DFT results

| Crystal | Case | Theory | Remark | E_seg relative to a substitutional site in bulk RuAl (negative if bound) [eV] |
|---|---|---|---|---|
| RuAl (CsCl prototype), Σ5 (210)[001] symmetric tilt GB, Cu on Ru site | Ru substitutional site, 1.5 Å off the boundary plane, 1 solute/1.19 nm² | r2SCAN | not checked against measurements | 0.21 |